{"formula": "VCuAu2", "sg": "I-4m2", "xc": "r²SCAN", "remark": "not the ground state", "volume [Å^3/atom]": 15.4}
{"formula": "BaPbF6", "sg": "R-3", "xc": "GGA-PBEsol", "modulus of rigidity (Hill average) [GPa]": 20.86, "polycrystalline Young's modulus (Hill) [GPa]": 52.67, "elastic constant C11 [GPa]": 67.19, "elastic constant C12 [GPa]": 21.07, "elastic constant C13 [GPa]": 14.00}